| formula | system | theory | remark | result |
|---|---|---|---|---|
| gas-phase dissociative ionization e⁻ + BH2(OiPr) → BH(OiPr) + H⁺ + 2 e⁻ | - | PBE0-D3(BJ)//ωB97X-D3(BJ) | not checked against measurements | thermochemical threshold at 0 K 17.88 eV |
| amorphous InGaZnO4 (cooled at 270 K/ps) | Ga atom (bonded to 4 O at 1.79 to 1.86 Å), defect-free, quenched sample 1 | r²SCAN | such values missed their lab check; a learned potential made the glass | ⁷¹Ga quadrupole coupling C_Q (eQV_zz/h) 18.2 MHz; asymmetry parameter of the nuclear quadrupole interaction 0.59 |
| amorphous-phase ZrO$_{2}$ | one Ar atom, solute at rest in its lowest-energy site in one amorphous cell, centred 2.24 Å from the nearest atom of the solute-free host, minimum solute–host separation r(Ar–O) = 2.59 Å | r2SCAN+rVV10 | a learned potential made the glass | harmonic vibrational frequency of the guest's highest mode with the glass atoms frozen 260 cm-1; 2nd highest harmonic frequency of the guest (host atoms fixed) 190 cm-1; harmonic vibrational frequency of the guest's 3rd highest mode with the glass atoms frozen 120 cm-1 |
| aqueous oxidation of the Ge-Si bond of GeH-Si at a corner of a ten-atom cage cut from silicon and capped with H, as on a (111) face, with Si elsewhere (a cluster model of SiGe) by HO2⁻ | microsolvated by 3 additional H2O, c(etchant) = 1 mol/L, oxidation in multiple steps | ωB97M-V/SMD//B3LYP-D4 | this method missed its lab check; ωB97M-V's barriers for Ge and SiGe are far above those from measured etch rates | activation free energy at 25 °C (largest rise from the reactants or any earlier minimum) 43.4 kJ/mol; log10 k (Eyring, per bond, k in s⁻¹, 25 °C, 1 M etchant) 5.2; log10 k$_{Eyring}$ (second order, per bond, k in L mol⁻¹ s⁻¹, dilute limit, 25 °C) 5.2 |
| reaction Ti(HN(CH3)2)(N(CH3)2)(NH2)* → Ti(N(CH3)2)(NH2)* + HN(CH3)2* on N/Ti-terminated TiN(100) | - | rev-vdW-DF2 | this method missed its lab check | E$_{a}$ from the adsorbed reactant 0.63 eV |
| atomic H adsorbed on Ru(0001), with a quarter layer of O in hcp hollows (2×2) | θ = 0.99 nm⁻² | r2SCAN+rVV10 | - | Bader net charge on the adsorbed molecule or its fragments -0.24 e; ΔWF on adsorption 0.03 eV; adsorbate magnetic moment, Hirshfeld spin analysis, magnitude 0.00 μ_B |
| amorphous mixed oxide of indium, gallium and zinc in the atomic proportions 2:1:3 | Zn atom (bonded to 4 O; 2.83 Å from the defect) at interstitial H (charge -1; as H on metal; nearest metals Zn at 1.6 Å, Zn at 1.9 Å, Zn at 2.8 Å, Zn at 3.0 Å and In at 3.1 Å) | HSE06 on r2SCAN geometries | such values missed their lab check; a learned potential made the glass; the structure isn't a minimum in HSE06; usually not the lowest form at this charge | ⁶⁷Zn quadrupole coupling constant (C_Q) 25.9 MHz |
| hydroxylated ($\bar{1}$11) surface of monoclinic HfO$_{2}$ with 2.3 terminal and 2.3 bridging OH groups per nm² | N atom (in C6H18HfN3; bonded to 2 C and Hf, and to Hf of the surface; one of 2 alike) of reacted Hf(NMe2)4 (split into C6H18HfN3 (on Hf and O) and C2H7N (with H from the slab, with no bond to the surface)), θ = 0.76 nm⁻² | r2SCAN+rVV10 | other products may be lower | length of the shortest nitrogen–carbon bond 1.47 Å; largest bonded N–C distance 1.48 Å; d(N–Hf) 2.17 Å; r(N_ads–Hf_surf) 2.35 Å; vertical distance above the highest heavy atom of the adsorbate-free surface 0.6 Å |